PBE run on tetragonal Ti2HfBa3O9 [P4mm, no. 99], biaxially strained by -1.2% in the (001) plane finished: E(ε) − E(0) = 3.080 meV atom⁻¹, average in-plane stress (tensile positive) = -2.862 GPa
PET-MAD-S 1.6 (machine-learned potential) run on Cs2PbO3 [Cmc21], +1% uniaxial strain along [001] finished: E(ε) − E(0) = 0.566 meV atom⁻¹, uniaxial stress (tension positive) = 0.806 GPa
PET-MAD-S 1.6 (machine-learned potential) run on hexagonal HfBaSi3O9 [P-6c2, no. 188], biaxially strained by +0.8% in the (0001) plane finished: E(ε) − E(0) = 0.939 meV atom⁻¹, average in-plane stress (tensile positive) = 1.328 GPa
SevenNet-0+D3(BJ) (machine-learned potential) run on Cu2InAlO4 [P2/m], -0.75% uniaxial strain along [010] finished: E(ε) − E(0) = 0.300 meV atom⁻¹, uniaxial stress (tension positive) = -1.094 GPa
PBEsol run on BaTiO3 [Amm2], -1.6% biaxial strain in the (001) plane finished: E(ε) − E(0) = 7.836 meV atom⁻¹, average in-plane stress (tensile positive) = -6.027 GPa
MACE-MPA-0 (machine-learned potential) run on hexagonal MoP [P-6m2, no. 187], uniaxial strain ∥ [11-20]: -3% finished: E(ε) − E(0) = 13.91 meV atom⁻¹, uniaxial stress (tension positive) = -10.32 GPa
PET-OMat-S (machine-learned potential) run on Cr2AlAs [P21], -3% biaxial strain in the (100) plane finished: E(ε) − E(0) = 17.11 meV atom⁻¹, average in-plane stress (tensile positive) = -7.230 GPa
PBE run on trigonal Li2NaH3 [P-3m1, no. 164], uniaxial strain ∥ [11-20]: +1% finished: E(ε) − E(0) = 0.204 meV atom⁻¹, uniaxial stress (tension positive) = 0.637 GPa
PBE run on monoclinic Ge3N2P2 [Pm, no. 6], biaxially strained by +2% in the (001) plane (remark: doubtful) finished: E(ε) − E(0) = 7.052 meV atom⁻¹
rigid-ion Morse (force field) run on Ba2TiSnO6 [P4/mmm], -1% biaxial strain in the (110) plane finished: E(ε) − E(0) = 2.798 meV atom⁻¹, average in-plane stress (tensile positive) = -3.392 GPa
MACE-MPA-0+D3(BJ) (machine-learned potential) run on monoclinic ZnMg2Cl6 [C2/m, no. 12], biaxially strained by -2% in the (001) plane finished: E(ε) − E(0) = 5.441 meV atom⁻¹, average in-plane stress (tensile positive) = -2.074 GPa
PBEsol run on monoclinic La2SrP2Cl2 [Cc, no. 9], (001)-plane biaxial strain: +1%, cell clamped out of plane finished: E(ε) − E(0) = 1.232 meV atom⁻¹, average in-plane stress (tensile positive) = 0.865 GPa
GFN1-xTB (tight binding) run on Al3P2As [P3m1], +1% uniaxial strain along [0001] finished: E(ε) − E(0) = 0.759 meV atom⁻¹, uniaxial stress (tension positive) = 1.127 GPa
PET-OMAD-S+D3(BJ) (machine-learned potential) run on HfZrSe4 [P-3m1], +1% biaxial strain in the (0001) plane finished: E(ε) − E(0) = 1.686 meV atom⁻¹, average in-plane stress (tensile positive) = 1.196 GPa
PBEsol run on trigonal CuYTe2 [P3m1, no. 156], biaxially strained by +2.4% in the (10-10) plane finished: E(ε) − E(0) = 8.960 meV atom⁻¹, average in-plane stress (tensile positive) = 2.181 GPa
r2SCAN run on C15 MgZn2 [Fd-3m], -2% biaxial strain in the (001) plane (remark: doubtful) finished: E(ε) − E(0) = 7.482 meV atom⁻¹
rigid-ion Morse (force field) run on tetragonal ordered BaZr0.5Ti0.5O3 [P4/mmm, no. 123], sheared by +2.25% between the [001] and [100] axes finished: E(ε) − E(0) = 2.202 meV atom⁻¹, shear stress σs = 2.279 GPa
MACE-MPA-0 (machine-learned potential) run on HfZrO4 [P-4m2], +2.4% biaxial strain in the (001) plane finished: E(ε) − E(0) = 21.60 meV atom⁻¹, average in-plane stress (tensile positive) = 12.11 GPa
CHGNet 0.3.0 (machine-learned potential) run on cubic Si4GeC3 [P-43m, no. 215], biaxially strained by +2% in the (001) plane finished: E(ε) − E(0) = 4.905 meV atom⁻¹, average in-plane stress (tensile positive) = 3.119 GPa
PET-OMat-S (machine-learned potential) run on Nb2AlC MAX phase [P63/mmc], +1.5% biaxial strain in the (0001) plane finished: E(ε) − E(0) = 4.693 meV atom⁻¹, average in-plane stress (tensile positive) = 3.377 GPa
r2SCAN run on monoclinic PbCu2O2 [C2/c, no. 15], sheared by +3.38% between the [001] and [010] axes finished: E(ε) − E(0) = 1.162 meV atom⁻¹, shear stress σs = 0.746 GPa
MACE-MPA-0 (machine-learned potential) run on monoclinic Ni7PtGe2Si6 [Pm, no. 6], (010)-plane biaxial strain: +2.4%, cell clamped out of plane finished: E(ε) − E(0) = 14.94 meV atom⁻¹, average in-plane stress (tensile positive) = 7.229 GPa
Stillinger-Weber (force field) run on 15R-ZnS, uniaxial strain ∥ [1-100]: +0.5% finished: E(ε) − E(0) = 0.090 meV atom⁻¹, uniaxial stress (tension positive) = 0.297 GPa
SevenNet-l3i5 (machine-learned potential) run on monoclinic ordered Hf1.5Zr1.5O [C2, no. 5], biaxially strained by +1% in the (001) plane finished: E(ε) − E(0) = 1.946 meV atom⁻¹, average in-plane stress (tensile positive) = 1.718 GPa